Simulation summary

1. cubic Al3Li4Ge3O12I (P-43n, #218): r2SCAN largest longitudinal e 0.19 C/m², largest longitudinal d 2.4 pC/N, largest shear d 4.2 pC/N, size of hydrostatic d 0.0 pC/N, largest longitudinal g 49.6 mV m/N, largest thickness coupling k2 0.7 %